Calculated properties

Crystal & Space group & System & Functional & Remark & Result \\
\hline
the aqueous cleavage of the Si-N bond of Si(NH2)F2-NH2 (a cluster model of silicon nitride) by HF with H3O⁺ & - & 3 further explicit waters, etchant at 1 mol/L, its parts already together, associative path & DLPNO-CCSD(T)/CBS//B3LYP-D4 plus ωB97M-V/SMD solvation & this method missed its lab check; the change with temperature is unreliable; ωB97M-V's Si-N barriers are far below those from measured etch rates & log10 of the reaction rate per bond in 1/s from the Eyring equation at 80 °C with the preassociated etchant complex at 1 M 1.2 \\
clean C54-TiSi$_2$(001) slab & - & C atom (bonded to H and 2 C; one of 4 alike) of intact adsorbed CoCp2, coverage 0.64 per nm² & r2SCAN ΔSCF on r2SCAN+rVV10 geometries & its lab check passed, but had no case like this; the thin slab distorts; the surface is metastable, as it has a lower form; partly dissociated, with a bond stretched by over 18%; a charge-transfer final state, so the main line may lie higher & C 1s binding energy (referenced to the Fermi level, calibrated to one measured line) 283.74 eV \\
a-In-Ga-Zn-O (In:Ga:Zn = 1:4:1) containing an O_i defect & - & at a site where it rests at charge 0 as a peroxide ion, with O bonded to Ga at 1.85 Å, and O bonded to Ga at 1.87 Å, Ga at 2.26 Å & DD-PBE0 & a learned potential made the glass; not checked against measurements, and a related check on crystals missed; a single hole may be bound too weakly; one site in one model; includes a lasting rearrangement of the glass; a lower form of another sort isn't counted & charge-state transition level (0/-) under the CBM 1.33 eV; charge-state transition level (-/2-) under the CBM 2.49 eV; charge-state transition level (0/-) referenced to the VBM 2.63 eV; charge-state transition level (-/2-) referenced to the VBM 1.47 eV \\
Y,Ce-codoped t-HfO$_2$ (P42/nmc) with 12.5% Y and 6.25% Ce on the cation sublattice and 3.12% of O sites vacant for charge compensation & - & stress-free, one quasi-random Hf26Y4Ce2O62 cell & LDA & the same calculation in r2SCAN+rVV10 missed its lab check; the tetragonal cell is distorted, and is tetragonal only on average; linear only in small fields; functionals disagree widely & average clamped static dielectric constant 32.2; lowest eigenvalue of the clamped static dielectric tensor 23.1; middle eigenvalue of the static dielectric tensor at fixed strain 33.6; ε$_{max}$^S (static, largest principal value) 39.9 \\
Pca2₁ HfO$_2$ with In on 3.12% and Nb on 3.12% of the cation sites & - & stress-free, one quasi-random Hf30InNbO64 cell, lowest unconstrained path found for polarization reversal in 32 formula units & r2SCAN+rVV10 & not checked against measurements & energy barrier for polarization reversal 59.8 meV per formula unit \\
the reaction Al(CH3)3Cl* + TiCl3* → Al(CH3)2Cl* + Ti(CH3)Cl3* on Al-terminated γ-TiAl(110) & - & - & r2SCAN+rVV10//rev-vdW-DF2 & the same calculation in rev-vdW-DF2 missed its lab check; the energy of spin polarization is rev-vdW-DF2's; the saddle is only one stage's, and another may be higher; DFT didn't follow the whole path; the slab's lower magnetic state isn't used & E$_a$ relative to separately adsorbed reactants 0.03 eV \\
amorphous Al2O3 with 7.2 OH per nm² & - & MoO2Cl2 adsorbed on a full inhibitor layer of hexanethiol (bound by HexSH + OH* → C6H13S* + H2O; 4.5 per nm²), 1.11 nm² cell, gas at 10 Pa & transition-state theory on HSE06-D3(BJ)//r2SCAN+rVV10 & not checked against measurements; one patch of a glass that a learned potential made; the slab has a lower form; with estimated vibrations & log10 of the equilibrium fractional coverage by the intact molecule at 400 °C, ignoring reactions -8.7 \\
indium aluminum nitride InAl$_7$N$_8$ & Cm & Be$_{In}$, an ordered alloy & HSE & not checked against measurements & emission linewidth at 300 K for electron capture by the 0 charge state 0.70 eV \\
a shorted capacitor of polar (Pca21) Hf0.5Zr0.5O2 (001) between Ti-ended TiN(111) electrodes & - & 8 cation planes thick, ordered alloy, rock-salt TiN strained to fit the film, abrupt single-domain model, polarization counted from cubic fluorite, with 1/2 O added for each outermost cation at its top interface, polarized away from the top interface, planes counted from the interface that the polarization points away from & r2SCAN+rVV10 & not checked against measurements; the film became distorted at an interface & plane-resolved DOS at E = E$_F$ in cation plane no. 7 0.071 per eV per cation; plane-resolved DOS at E = E$_F$ in cation plane no. 8 0.37 per eV per cation \\
(110) surface of molybdenum with a 2×1 superstructure of oxygen in threefold hollows at half-monolayer coverage & - & C atom (bonded to 3 H and C; C-C 1.53 Å) of intact adsorbed GaEt3, coverage 0.89 per nm² & RPBE ΔSCF on r2SCAN+rVV10 geometries & its lab check passed, but had no case like this; at best metastable, as a reacted form is lower & C 1s binding energy (referenced to the Fermi level, calibrated to one measured line) 284.05 eV \\
hydroxylated monoclinic HfO2(001), with 7.6 bridging OH per nm² & - & Hf atom (in C6H16HfN2; bonded to 2 N, and to 3 O of the surface) of the adsorbed product of the step O-H* + O-Hf(NEtMe)3* → (O)2Hf(NEtMe)2* + HNEtMe (earlier: Hf(NEtMe)4 binds at O-H and loses NEtMe as HNEtMe), coverage 0.95 per nm² & r2SCAN ΔSCF on r2SCAN+rVV10 geometries & not checked against measurements; the product may have lower forms; less sure for a transition metal in a compound & Hf 4f7/2 binding energy minus that of Hf coordinated to 4 N in gas-phase TEMAHf 0.71 eV; initial-state part of the Hf 4f7/2 shift (relative to Hf bonded to 4 N in gaseous Hf(NEtMe)4) 1.44 eV; final-state (screening) part of the Hf 4f7/2 shift (relative to Hf bonded to 4 N in gaseous Hf(NEtMe)4) -0.73 eV \\
O substituting for one Si atom at a depth of 2.5 Å in Ni/Si-terminated NiSi(111) & - & axes b < a < c, O relaxes off the site & r2SCAN+rVV10 on rescaled rev-vdW-DF2 geometries & the same calculation in rev-vdW-DF2 missed its lab check on pure metals; a whole plane shifted sideways, so it may depend on the slab's size; metastable, as the impurity lies over 1 eV lower away from the site & energy to replace one silicon atom with oxygen, using gaseous H$_2$O minus H$_2$ as the source and solid silicon as the sink 2.98 eV \\
brookite TiO2 with 4 Ge for Ti in 8 formula units & - & one quasi-random cell, stress-free, space group P1 & r2SCAN+rVV10 & not checked against measurements; the brookite cell's phonons weren't tested & average bond length d$_{av}$ of Ge 1.893 Å; ECN of Ge 6; average bond length d$_{av}$ of Ti 1.942 Å; ECN of Ti 5.9 \\
aqueous conversion of [Cu(C6H5O)(H2O)5]⁺ (octahedral, doublet, ligand bound by 1 phenolic O) to [Cu(C6H5O)(H2O)4]⁺ (square pyramidal, doublet, ligand bound by 1 phenolic O) & - & balanced by liquid water; ligand, in any protonation state: phenolate & PBE0-D3(BJ)/SMD//B3LYP-D4 with no outer waters & not checked against measurements & ΔG°(25 °C) -3.0 kJ/mol \\
gas-phase dissociative ionization e⁻ + AlHEt2 → AlEt2⁺ + H + 2 e⁻ & - & - & CCSD(T)//ωB97X-D3(BJ) & not checked against measurements & 0 K thermochemical threshold energy 9.68 eV \\
Pca2₁ HfO$_2$ with Sc on 12.5% and Nb on 12.5% of the cation sites & - & stress-free, one quasi-random Hf24Sc4Nb4O64 cell & r2SCAN+rVV10 & - & ρ 9.287 g/cc; effective polar phonon frequency 308 cm-1 \\
amorphous Ta2O5 with 4.7 OH per nm² & - & reaction O-H* + Ru(EtCp)2 → O-Ru(EtCp)* + EtCpH (Ru(EtCp)2 = bis(ethylcyclopentadienyl)ruthenium) at a full inhibitor layer of (dimethylamino)trimethylsilane (bound by SiMe3(NMe2) + H* → SiC3H9* + C2H7N; 3.9 per nm²), 1.27 nm² cell, gas at 10 Pa & transition-state theory on rev-vdW-DF2//r2SCAN+rVV10 & not checked against measurements; crowded by its periodic images; from a constrained structure, not a true saddle; one patch of a glass that a learned potential made; the final products' energy is unknown; the slab has a lower form; with estimated vibrations & log₁₀ of the net reaction rate per surface site (s⁻¹) at 150 °C, side reactions ignored -76.1; log₁₀ of the net reaction rate per surface site (s⁻¹) at 250 °C, side reactions ignored -62.0; log₁₀ of the net reaction rate per surface site (s⁻¹) at 350 °C, side reactions ignored -52.4 \\
α-quartz SiO2 & P3221 & vacancy of O next to a vacancy of O, charge +2, atom: Si with 2 O at 1.57 to 1.59 Å and 1 Si at 2.41 Å, 1.3 Å from the defect & r2SCAN ΔSCF & such values missed their lab check; an unsure alignment; the frozen core may make Si's shifts 10 to 20% too large & Si 2p BE shift vs. pristine crystal 1.98 eV; Si 2p BE shift due to initial-state effects, relative to the perfect lattice 2.48 eV \\
clean Ru(0001) & - & inhibitor layer of benzoic acid (bound by PhCOOH → C7H5O2* + ½ H2), 1.57 nm² cell, 0.6 molecules per nm² & r2SCAN+rVV10 & - & fraction of surface area covered by the molecules' vdW spheres 0.28; widest opening diameter 8.1 Å; mean molecular height above the surface, measured to the topmost atom 2.6 Å \\
gas-phase dissociative electron attachment e⁻ + Mo(NtBu)2Me → Mo(NtBu)2⁻ + CH3 & - & - & PBE0-D3(BJ)//ωB97X-D3(BJ) & not checked against measurements & 0 K thermochemical threshold energy 1.60 eV \\
Hf(NEt2)4 adsorbed on β-Si3N4(0001) with 6.0 F and 6.0 NH per nm² & - & coverage 0.67 per nm², intact & HSE06-D3//r2SCAN+rVV10 & not checked against measurements & E$_{ads}$ (negative for stable adsorption) -0.95 eV \\
SiCl$_4$ adsorbed at the bare (110) facet of GaAs & - & coverage 0.74 per nm², reacted: split into SiCl3 (on As) and Cl (on Ga), 1 Si-Cl bond opened & rev-vdW-DF2//r2SCAN+rVV10 & the same calculation in r2SCAN+rVV10 missed its lab check; other products may be lower & adsorption energy of the reacted state relative to the gas-phase molecule (negative if exothermic) -1.07 eV \\
the gas-phase dissociation AlH(NEtMe) → AlH + NEtMe & - & - & CCSD(T)//ωB97X-D3(BJ) & not checked against measurements & BDE(0 K) 2.47 eV \\
cyclo-CH(CH$_3$)CH$_2$CH$_2$CH$_2$CH$_2$ adsorption structure on Pt(111) & - & - & detailed balance with unit sticking on r2SCAN+rVV10//rev-vdW-DF2 & the same calculation in rev-vdW-DF2 missed its lab check on binding energies & desorption rate constant at 200 °C, log10(k/s⁻¹) 6.2; desorption rate constant at 300 °C, log10(k/s⁻¹) 8.0; desorption rate constant at 400 °C, log10(k/s⁻¹) 9.3 \\